[r²SCAN+rVV10 with HSE06 band edges] I41/a SrMoO4(001) on P-43m Cu3VSe4(100): VBO (SrMoO4 − Cu3VSe4) = -2.44 eV, CBO (SrMoO4 − Cu3VSe4) = 1.05 eV
[r²SCAN+rVV10] R-3c Al2O3(11-23) on Fm-3m MnS(100), fit 2: work of separation (WoS) = 1.34 J m⁻², shortest interatomic distance across the interface = 2.11 Å, interfacial dipole = -0.957 eV
[r²SCAN with hybrid band edges] a-AlPO4/GaN stack (remark: a learned potential made the glass; this method failed a lab check: barrier for electrons): CBO (AlPO4 − GaN) = 4.08 eV
[HSE06 hybrid DFT] Ba2 Hf1 O6 Ti1 (space group Fm-3m): theoretical Eg = 3.99 eV [experiment: BaHf0.5Ti0.5O3 (alloy, amorphous): optical gap 4.6 eV (film, spectroscopic ellipsometry)]